Calculated properties

cubic Y2O3 (space group Ia-3), Si on Y's site next to interstitial O, charge +1, C1 symmetry, local vibrational mode: the 2nd highest of 5, mainly a stretch of O-Si by RPBE at r²SCAN's lattice (remark: its lab check passed, but had no case like this) => wave number within the harmonic approximation 862 cm^-1